DFT results

formula & space group & theory & remark & result \\
\hline
Co2NiPtN & P4/mmm & DFT-r2SCAN & - & nitrogen 2p occupation number per atom 4.4; normalized first moment of the occupied N 2p projected density of states about E$_{F}$ -6.76 eV \\
monoclinic Co$_{2}$PdTe$_{3}$ & P2$_{1}$/m, monoclinic & r2SCAN+rVV10 & - & mean Co Bader volume 12.4 Å3; mean Pd Bader volume 17.3 Å3; mean Te Bader volume 30.8 Å3 \\
La2Pd5Cu2Ag & P4/mbm & DFT-r2SCAN & - & ρλ product along the least favorable axis 36.2 ×10⁻¹⁶ Ω m² \\
hexagonal LiLa$_{3}$SiS$_{7}$ & P6$_{3}$, hexagonal & DFT-r2SCAN & - & mean Li Bader volume 3.5 Å3; mean La Bader volume 20.8 Å3; mean Si Bader volume 5.4 Å3; mean S Bader volume 28.4 Å3 \\
monoclinic Pd$_{5}$PtSe$_{12}$ & C2/m, monoclinic & r2SCAN+rVV10 & - & volume 21.1 Å³/atom \\
orthorhombic Rb$_{2}$KTiBr$_{6}$ & Pmmn, orthorhombic & r2SCAN+U+rVV10 & - & bromine 4p occupation number per atom 5.6; centroid of the occupied Br 4p PDOS (E$_{VBM}$ = 0) -2.34 eV \\
cubic K$_{2}$PuHfO$_{6}$ & Fm$\bar{3}$m, cubic & r2SCAN+U & - & hull distance 33 meV/atom; theoretical density 6.93 g/cm3 \\
tetragonal MgZn$_{8}$ & I4/mmm, tetragonal & DFT-r2SCAN & metallic, and in good metals electrons carry most of the heat & B/G 6.78; speed of sound (longitudinal) 3.74 km/s; transverse acoustic velocity 1.31 km/s; Debye velocity 1.49 km/s; T$_{Debye}$ 181 K; lower limit of lattice thermal conductivity 0.59 W m⁻¹ K⁻¹ \\